First-principles data

[BLYP] MgSnBi2 in R3m, Ga substitutional on Sn, 1 in every 7 substituted (remark: doubtful): near-Fermi-level density of states (DOS, window half-width ≈ 0.4 eV) = 0.350 states/eV per atom